Compound & System & Theory & Remark & Reaction energy relative to isolated adsorbed species, without coadsorbate interactions [eV] \\
\hline
reaction Rh(cod)(Cp)* → Rh(cod)* + (Cp)* on Rh(100) & cod: 1,5-cyclooctadiene & RPBE//rev-vdW-DF2 & this method puts whole depositions too far uphill & -1.86 \\
reaction Al(N(CH3)2)(Me-amd)* → Al(N(CH3)2)* + Me-amd* on Al-terminated NiAl(100) & Me-amd: N,N'-dimethylacetamidinate & optB88-vdW//rev-vdW-DF2 & this method puts whole depositions too far uphill & -0.27 \\
the reaction cyclo[CCCHCHCH]* → CCHCHCHC* on Ir(100) & - & rev-vdW-DF2 & not checked against measurements & -0.36 \\
elementary step HCOOH* → HCOO* + H* on CO-covered Ru(10-15) with 8.9 preadsorbed CO per nm² & supercell area of 1.35 nm² & RPBE//rev-vdW-DF2 & not checked against measurements; the layer rearranges into a higher form than its reference, and a lower one may exist; the search may have missed a lower arrangement of the layer & -0.33 \\